Simulation summary

Crystal, System, Method, Remark, Fermi-level-independent charge state in the band gap of amorphous InGaZn4O7 [e]
hydrogen interstitial close to the amorphous HfO2/amorphous InGaZn4O7 interface, "d = 1.8 Å from interface 1 into a-HfO2, bonding: 1 O (q = +1), 1 Ga + 1 Zn (q = -1)", HISS, one site in one model; shallow levels aren't counted, 1